* CsVBr3 (#194), (10-10)-plane biaxial strain: +1.5%: SevenNet-l3i5 (machine-learned potential) (remark: not the ground state) energy difference ΔE with respect to the unstrained lattice 1.110 meV atom⁻¹, mean in-plane stress σ_∥ (positive = tensile) 0.338 GPa
* ordered Al0.75In0.25N (#221): PBEsol theoretical minimum vertical band gap 3.242 eV